Calculated properties

r2SCAN+rVV10 gives centrosymmetric orthorhombic (Pbcn) Hf₀.₇₅Zr₀.₂₅O₂ with Ge dopants on 6.25% of the metal sites (relaxed lattice parameters and positions (zero stress), one Hf₂₃Zr₇Ge₂O₆₄ SQS, no configurational averaging) an effective coordination of Ge atoms of 5.9, a mean Ge bond length of 1.917 angstrom, an effective coordination of Hf atoms of 5.8, a mean Hf bond length of 2.079 angstrom, an effective coordination of Zr atoms of 5.8 and a mean Zr bond length of 2.097 angstrom.